First-principles data

hybrid DFT (HSE06) run on BN (F-43m), C on B's site next to a vacancy of B, charge 0, spin 1, about Cs symmetry, nucleus: B with 4 N at 1.52 to 1.59 Å, 1.52 Å from the atom with the most spin, mean of 2 alike (remark: in a test radical the isotropic part was over 25% off the all-electron value) finished: isotropic component of the boron-11 hyperfine interaction = -7.36 MHz, A_dip(¹¹B) (A∥ = A_iso + 2A_dip) = 1.42 MHz